Simulation summary

## monoclinic ZrO₂, N interstitial defect, charge -2, spin 1/2, about C1 symmetry, nucleus: Zr with 7 O at 2.10 to 2.44 Å and 1 N at 2.17 Å, 2.17 Å from the atom with the most spin
DFT-HSE06 results
remark: this charge is never the stable one; the isotropic part lacks core polarization
anisotropic component (A∥ − A_iso)/2 of the ⁹¹Zr hyperfine tensor: -1.59 MHz

## monoclinic HfZrO₄ (space group #7), vacancy–H complex (Va_O–Hᵢ), polar orthorhombic phase, Hf and Zr in alternate (001) planes, charge -2, spin 1/2, on the O site with 1 Hf and 2 Zr at a mean 2.11 Å, about C1 symmetry, nucleus: Zr with 1 H at 1.99 Å and 6 O at 2.12 to 2.48 Å, with the most spin
r²SCAN on HSE06 geometries results
remark: hardly checked against measurements for such a metal; the orbital term is left out, and may be large; the isotropic part lacks core polarization; in a test radical the isotropic part was over 25% off the all-electron value
anisotropic component (A∥ − A_iso)/2 of the ⁹¹Zr hyperfine tensor: -12.5 MHz